First-principles data

formula & symmetry & system & theory & remark & result & experimental value \\
\hline
pyrite-type PtP$_2$ & Pa-3, cubic & - & HSE06 hybrid DFT & - & computed E$_{gap}$ 1.80 eV & - \\
LuFe2Si2 & I4/mmm & - & DFT (PBEsol) & without LO-TO splitting & highest-frequency Γ mode without LO–TO splitting 437 1/cm & - \\
MgNbGa$_2$ & P4/mmm, tetragonal & - & MACE-MPA-0 (machine-learned potential) & - & elastic constant C$_{44}$ 62.80 GPa; Voigt-Reuss-Hill Poisson ratio ν$_{VRH}$ 0.288; longitudinal sound velocity v$_l$ (polycrystalline) 5.067 km s⁻¹; polycrystalline transverse sound velocity 2.766 km s⁻¹; Θ$_D$ (elastic) 359.2 K & - \\
Mg$_2$SiO$_4$ & P-3m1, trigonal & uniaxial [1-100] strain of -1.2% & r2SCAN meta-GGA & - & cell length a 5.893 angstrom; unit-cell edge length c 4.783 angstrom; mass density 3.220 g/cm³; mean NN distance 1.764 angstrom; minimum distance from O to its nearest neighbors 1.615 angstrom; maximum distance from O to its first-shell neighbors 1.654 angstrom & unstrained Mg2SiO4 (forsterite, Pnma): density = 3.22 g/cm³ (theoretical density) \\